Calculated properties

HSE06 gives interstitial oxygen near the interfaces of SiO2 with the two polar faces of 4H-SiC (model 3) (0.3 Å into the 4H-SiC from interface 1, the Si face, (0001), of 4H-SiC against SiO2, bonded to 2 Si at charge 0, bonded to 2 Si at charge -2) (remark: one site in one model; the defect moves or rebonds away from this site; its depth differs with its charge; this method missed its lab check) an effective correlation energy U (charge -1) of -0.52 eV.